gaseous diethyl ether (Et2O), O atom (bonded to 2 C), isolated gas-phase molecule | PBEsol ΔSCF on r2SCAN+rVV10 geometries | O 1s binding energy (referenced to the vacuum level, calibrated to one measured line) 538.21 eV | O 1s chemical shift referenced to the oxygen atom bonded to 2 H in the free H2O molecule -1.70 eV
amorphous InGaZnO4 with 6.9 OH per nm², surface O atom (bonded to Zn and Ga, and to B of the adsorbate; 0.5 Å below the adsorbate-free surface's top heavy atom) beside intact adsorbed BF3, coverage 0.86 per nm² | r2SCAN ΔSCF on r2SCAN+rVV10 geometries (remark: its lab check passed, but had no case like this; one small patch, and a learned potential made the glass; the surface is metastable, as it has a lower form; partly dissociated, with a bond stretched by over 18%; a bond of the surface opens) | O 1s binding energy (referenced to the vacuum level of the adsorbate-free surface, calibrated to one measured line) 536.08 eV | O 1s chemical shift referenced to the substrate's own O 1s line 1.54 eV | initial-state contribution to the O 1s core-level shift relative to the substrate peak 0.30 eV | final-state (screening) contribution to the O 1s binding energy shift from the substrate line 1.24 eV